HSE06 ΔSCF on r²SCAN geometries gives the complex formed by a Sc dopant on an Al site and the N self-interstitial (Sc(Al)–N(i)) in aluminium nitride (charge -3, atom: Al with 5 N at 1.92 to 2.04 Å, 1.9 Å from the defect) (remark: such values missed their lab check, which had only other elements) a core-level Al 2p binding-energy shift (relative to the perfect crystal) of -1.87 eV.

r²SCAN ΔSCF predicts that an aluminum–oxygen divacancy (Va(Al)–Va(O)) in rhombohedral lanthanum aluminium oxide (charge -3, atom: Al with 5 O at 1.91 to 1.92 Å, 1.9 Å from the defect) (remark: such values missed their lab check, which had only other elements) has a core-level Al 2p binding-energy shift (relative to the perfect crystal) of -1.11 eV, an initial-state part of the Al 2p shift (relative to the perfect crystal) of -0.44 eV and a final-state (screening) part of the Al 2p shift (relative to the perfect crystal) of -0.67 eV.

r²SCAN ΔSCF on HSE06+D3(BJ) geometries gives an Al atom (bonded to 3 O at 1.71 to 1.86 Å and 1 S at 2.23 Å; bonded to the added S; 2.1 Å into the amorphous Al2O3 from the interface) at S on O's site (charge 0; 1.0 Å into the amorphous Al2O3 from the interface) in a stack of amorphous Al2O3/monolayer MoS2 stack (remark: atoms' shifts narrowly missed their lab check; one small model of the interface; the frozen core made Al's shifts 12% off in test molecules) a core-level Al 2p binding-energy shift (relative to the mean line inside the amorphous Al2O3 without the defect) of -0.92 eV.

HSE06 ΔSCF predicts that an Al atom (bonded to 5 O at 1.81 to 2.00 Å; 2.7 Å from the defect's centre; 0.2 Å into the amorphous Al2O3 from the interface) at an O vacancy (charge +2; 0.5 Å into the amorphous HfO2 from the interface) in a stack of amorphous HfO2 film on amorphous Al2O3 (remark: atoms' shifts narrowly missed their lab check; one small model of the interface; includes a wider rearrangement of the stack; atoms move off their sites; the frozen core made Al's shifts 12% off in test molecules) has a core-level Al 2p binding-energy shift (relative to the mean line inside the amorphous Al2O3 without the defect) of 0.78 eV.

HSE06 ΔSCF on r²SCAN geometries gives the complex formed by an Ag dopant on a Zn site and an Al dopant on a Zn site (Ag(Zn)–Al(Zn)) in sphalerite (zinc monosulfide) (charge 0, atom: Al with 4 S at 2.23 to 2.28 Å, part of the defect) (remark: such values missed their lab check, which had only other elements) a core-level Al 2p binding-energy shift (relative to Al on Zn's site at charge +1) of -0.49 eV.